compound & case & method & remark & result \\
\hline
amorphous Al2SiO5 & one He atom, at one cell's lowest site, centred 2.5 Å from the nearest atom of the undisturbed glass, closest contact He to O 2.65 Å & PBE0-D3(BJ) on r2SCAN+rVV10 geometries & not checked against measurements; a learned potential made the glass; bonds of the glass change; counted from a lower form of the glass & solution energy (from the free gas, negative if bound) 0.06 eV \\
amorphous Ta$_{2}$O$_{5}$ surface with an OH density of 4.7 nm⁻² & reaction [C4H9S]* + HfCl4 → Cl* + [C4H9S]HfCl3 at a full inhibitor layer of butanethiol (bound by BuSH + OH* → C4H9S* + H2O; 3.1 per nm²), lateral cell area: 1.27 nm² & optB88-vdW//r2SCAN+rVV10 & not checked against measurements; one patch of a glass that a learned potential made; the slab has a lower form & reaction energy (from the separated reactants to the separated products) 0.94 eV \\
cleavage of chlorine from surface-bound SiClI$_{3}$, with SiI$_{3}$ and Cl both staying adsorbed, on tetragonal WSi$_{2}$(112) terminated by silicon & - & harmonic transition-state theory on rev-vdW-DF2 & this method missed its lab check on barriers; an adsorbate has partly split & log10 of the forward rate constant in s⁻¹ (200 °C) 8.5; log10 of the forward rate constant in s⁻¹ (300 °C) 9.2; log10 of the forward rate constant in s⁻¹ (400 °C) 9.7 \\
gas-phase dissociation BCl(OMe) → B(OMe) + Cl & - & ωB97M-V//ωB97X-D3(BJ) & not checked against measurements & bond dissociation energy at 0 K 3.03 eV \\
gaseous AlCl(OSiMe3) & name: chloro(trimethylsiloxo)aluminium & ωB97X-D3(BJ) & - & Hirshfeld charge on the Al atom 0.47 e; Hirshfeld charge on the Cl atom -0.22 e; Hirshfeld charge on the trimethylsiloxo ligand -0.25 e; Hirshfeld spin population on the Al atom 0.83; Hirshfeld spin population on the Cl atom 0.11; Hirshfeld spin population on the trimethylsiloxo ligand 0.06 \\
gas-phase dissociative ionization e⁻ + AcOtBu → (CH3)3COCO⁺ (as loosely held pieces) + CH3 + 2 e⁻ & parent molecule: tert-butyl acetate & ωB97M-V//ωB97X-D3(BJ) & - & thermochemical threshold energy at 0 K 9.58 eV \\
2×1-reconstructed Si(001) with unrebonded SB steps, otherwise H-terminated & reaction Ge2H6(g) → Ge2H5* + H* (dissociative adsorption) at two neighbouring atoms of a step's edge (bare Si and bare Si), 4.73 nm² slab cell & transition-state theory on rev-vdW-DF2//r2SCAN+rVV10 & r2SCAN+rVV10 missed its lab check on barriers; a barrierless path may exist; a spin crossing wasn't calculated & log10 of the rate of crossing the barrier in s⁻¹ (from the gas at 1 Torr, per free site, 600 °C) 4.0; log10 of the rate of crossing the barrier in s⁻¹ (from the gas at 1 Torr, per free site, 800 °C) 3.7; log10 of the rate of crossing the barrier in s⁻¹ (from the gas at 1 Torr, per free site, 1000 °C) 3.4 \\
the reaction Al(CH3CH(CH2)CH3)(EtCp)* → Al(CH3CH(CH2)CH3)* + (EtCp)* on Al/Co-terminated CoAl(110) & - & harmonic transition-state theory on r2SCAN+rVV10//rev-vdW-DF2 & the same calculation in rev-vdW-DF2 missed its lab check on barriers; the program warned about an electronic state; the energy of spin polarization is rev-vdW-DF2's; the slab's lower magnetic state isn't used & log10 of the forward rate constant in s⁻¹ (200 °C) 7.7; log10 of the forward rate constant in s⁻¹ (300 °C) 8.7; log10 of the forward rate constant in s⁻¹ (400 °C) 9.4 \\